r2SCAN gives Cd3BiPAs2 (P-6m2) a formation energy of 0.05 eV/atom.

GW (G₀W₀@PBE) gives alpha-lithium aluminate (uniaxial strain ε = +0.8% along [1-100]) a calculated band gap of 8.77 eV.